DFT results

According to HSE06 hybrid DFT, Cd2SSe2Zn (Imm2) has a computed band gap of 1.76 eV.